[r2SCAN] PtAl2 (Fm-3m), Sc migration by the vacancy mechanism, on Al's site, paired with a vacancy of Al: Bader charge of Sc in the lowest-energy configuration = 1.64 e, magnetic moment of the scandium atom in the minimum-energy configuration = 0 μ_B, defect-induced volume change upon relaxation, lowest-energy state = 2.1 Å^3, d_min(Sc-Pt) in the lowest-energy configuration = 2.60 Å, d_min(Sc-Al) in the lowest-energy configuration = 3.03 Å
[r2SCAN] RhSi (Pnma), vacancy-mediated Sc diffusion, Rh-site species + V_Rh pair, cell setting with b < a < c: Bader atomic charge of scandium in the transition-state configuration = 1.54 e, μ(Sc) at the transition state = 0 μ_B, relaxation volume at the saddle point = 7.6 Å^3, minimum Sc-Si distance at the transition state = 2.58 Å, minimum Sc-Rh distance at the transition state = 2.75 Å
[r2SCAN] Cu (Fm-3m), Sc migration by the vacancy mechanism, on Cu's site, paired with a vacancy of Cu: Bader charge of Sc in the lowest-energy configuration = 1.55 e, magnetic moment of the scandium atom in the minimum-energy configuration = 0 μ_B, defect-induced volume change upon relaxation, lowest-energy state = 5.0 Å^3, d_min(Sc-Cu) in the lowest-energy configuration = 2.55 Å
[r2SCAN] cubic Sc₂O₃ (Ia-3), Zr_Sc–V_O center, -1 charge state, on the scandium site with 6 oxygen neighbors between 2.08 and 2.16 Å (remark: the vacancy's electrons may be shared out unevenly): Bader charge of one Sc atom 2.8 Å from the defect center = 1.85 e, Bader charge of one O atom 3.2 Å from the defect center = -1.39 e, Bader charge of one O atom 3.3 Å from the defect center = -1.40 e, average net Bader charge of 3 oxygen atoms at a distance of 3.5 Å from the defect centre = -1.40 e, Bader charge of one Sc atom 3.5 Å from the defect center = 2.01 e, average net Bader charge of 2 oxygen atoms at a distance of 3.6 Å from the defect centre = -1.39 e
[r2SCAN] WN (Pm-3m), Sc on W's site: net Bader charge of scandium = 1.69 e, local magnetic moment on Sc = 0 μ_B, relaxation volume ΔV_rel = 3.1 Å^3, shortest Sc-N interatomic distance = 2.13 Å
[r2SCAN] TiSi₂ (Fddd), point defect Sc_Ti: net Bader charge of scandium = 1.38 e, local magnetic moment on Sc = 0 μ_B, relaxation volume ΔV_rel = 7.0 Å^3, shortest Sc-Si interatomic distance = 2.60 Å, shortest Sc-Ti interatomic distance = 3.20 Å
[r2SCAN] ordered Hf₀.₅Zr₀.₅O₂ (Pc), Mg_Hf–Sc_Hf center, polar orthorhombic phase, Hf and Zr in alternate (001) planes, charge -1, atom: Sc with 7 O at 2.10 to 2.37 Å, part of the defect: Sc Bader charge q (ground state) = 2.11 e